compound & system & theory & min. Mg-W interatomic distance, d_min [Å] & Bader-analysis charge state of the magnesium solute (negative = electrons gained) [e] & expansion normal to the boundary relative to the clean boundary [Å] \\
\hline
Mg solute at the Σ9 (114)[1-10] STGB in bcc W & sitting substitutionally on W positions, solute excess counted as 2.35 solute atoms per nm² & r2SCAN meta-GGA & 2.79 & 1.60 & 0.04 \\